DFT results

Q: What does DFT-PBE give for tetragonal FeMnSe2 (P-4m2)?
A: The net spin moment is 0.82 μ_B/atom.

Q: What does optB86b-vdW give for a 2D sheet of PdCoBr4?
A: The net spin moment is 0.53 μ_B/atom.

Task: estimate the DFT (LDA) result for tetragonal VSrO2Se (P4/mmm) (constrained to the SrNbO2Se lattice) (remark: doubtful).
Answer: net spin moment 0.18 μ_B/atom

Task: estimate the WC result for CsNdTe2 (R-3m) (remark: not the ground state).
Answer: net spin moment 0.75 μ_B/atom